First-principles data

compound & symmetry & system & theory & remark & substitutional energy [eV] \\
\hline
δ-WN & P-6m2 & Ag substituting for W, 1 in 18 & HSE06 hybrid DFT & - & 0.07 \\
IrCoCuSi & F$\bar{4}$3m, #216 & Pd$_{\mathrm{Cu}}$, 1-in-8 replacement & rMS-RPBEl & doubtful: it includes the strain energy of another functional's geometry & 1.04 \\